DFT results

TM gives a (100)-oriented tetragonal SrPtAs surface (space group #109) (12.8 Å film) (remark: doubtful: it includes the strain energy of another functional's geometry) a γ_surf of 1.1 J m-2.
DFT-LDA gives a (010)-oriented monoclinic ScBi3Se6 surface (space group #11) (8.0 Å film) (remark: doubtful: it includes the strain energy of another functional's geometry) a γ_surf of 0.5 J m-2.
HSE06 hybrid DFT gives a (0001)-oriented Ni3Ti-type ZrPt3 surface (11.5 Å film) (remark: doubtful: it includes the strain energy of another functional's geometry) a γ_surf of 2.1 J m-2.
DFT (PBEsol) gives a (010)-oriented monoclinic La3RuTe surface (space group #12) (6.5 Å film) a γ_surf of 1.0 J m-2.